Simulation summary

According to r2SCAN, a neutral vacancy on the scandium sublattice (VSc) in orthorhombic LaSc2BiO6 in Pmm2, #25 (30-atom cell, chemical potentials of the pure elements) has a defect formation energy of 12.5 eV.
At the r2SCAN+D3(BJ) level, a neutral Se vacancy (site 3 of 3) in Zr2Se3Te in C2/m (36-atom cell, from the pure elements) shows a defect formation energy of 3.3 eV.
According to r2SCAN, a neutral vacancy on the nitrogen sublattice (VN) (site 1 of 2) in tetragonal Sc10Ge4N3 in I4/mmm, #139 (34-atom cell, chemical potentials of the pure elements) has a defect formation energy of 4.9 eV.
According to PBEsol, a neutral vacancy on the gallium sublattice (VGa) (site 1 of 4) in rhombohedral InGa4P2Sb3 in R3m, #160 (30-atom cell, chemical potentials of the pure elements) has a defect formation energy of 1.8 eV.
At the SevenNet-0 (machine-learned potential) level, neutral antisite magnesium on the chromium sublattice (MgCr) in rhombohedral Mg2Cr3GaS8 in R-3m, #166 (28-atom cell, chemical potentials of the pure elements) (remark: not the ground state) shows a defect formation energy of -0.7 eV.
According to PBEsol, a neutral vacancy on the nitrogen sublattice (VN) (site 6 of 6) in orthorhombic Sc3In2GaN6 in Amm2, #38 (24-atom cell, chemical potentials of the pure elements) has a defect formation energy of 2.7 eV.
According to r2SCAN+D3(BJ)-ATM, a neutral interstitial hydrogen atom (H_i) in trigonal Hf5TaC2 in P3m1, #156 (32-atom cell, chemical potentials of the pure elements) has a defect formation energy of -0.8 eV.
At the r2SCAN level, a neutral vacancy on the oxygen sublattice (VO) (2-fold site) in monoclinic K2Hg2SO3Cl4 in P21/m, #11 (24-atom cell, chemical potentials of the pure elements) shows a defect formation energy of 2.6 eV.
According to r2SCAN, a neutral Zr vacancy in Zr2Ru3PdSi3 in Amm2 (36-atom cell, from the pure elements) has a defect formation energy of 3.3 eV.
At the HSE06 level, a neutral vacancy on the potassium sublattice (VK) (site 2 of 2) in rhombohedral K4RuN6O12 in R-3, #148 (46-atom cell, chemical potentials of the pure elements) (remark: doubtful: it includes the strain energy of another functional's geometry) shows a defect formation energy of 4.6 eV.
According to vdW-DF-C09, a neutral vacancy on the palladium sublattice (VPd) in monoclinic Hf3Pd4Ge2Si2 in C2/m, #12 (33-atom cell, chemical potentials of the pure elements) (remark: doubtful: it includes the strain energy of another functional's geometry) has a defect formation energy of 1.9 eV.
According to LDA, a neutral vacancy on the indium sublattice (VIn) in orthorhombic ZnBiInS4 in Imma, #74 (28-atom cell, chemical potentials of the pure elements) (remark: doubtful: it includes the strain energy of another functional's geometry) has a defect formation energy of 4.3 eV.
According to AM05, neutral antisite gallium on the indium sublattice (GaIn) (site 3 of 3) in orthorhombic In3Ga5Sb8 in Pmm2, #25 (32-atom cell, chemical potentials of the pure elements) (remark: doubtful: it includes the strain energy of another functional's geometry) has a defect formation energy of -0.2 eV.
According to r2SCAN+D3(BJ), a neutral Sn-on-Ag antisite (10-fold site) in Ag12In6Sn in R-3 (38-atom cell, from the pure elements) has a defect formation energy of 0.2 eV.
At the PBEsol level, a neutral vacancy on the tantalum sublattice (VTa) in rhombohedral TaNbW2C3 in R3m, #160 (28-atom cell, chemical potentials of the pure elements) shows a defect formation energy of 3.1 eV.
At the HSE06+D3(BJ) level, a neutral vacancy on the selenium sublattice (VSe) (site 2 of 5) in trigonal Zr4SnSe5Te5 in P3m1, #156 (45-atom cell, chemical potentials of the pure elements) (remark: doubtful: it includes the strain energy of another functional's geometry) shows a defect formation energy of 3.8 eV.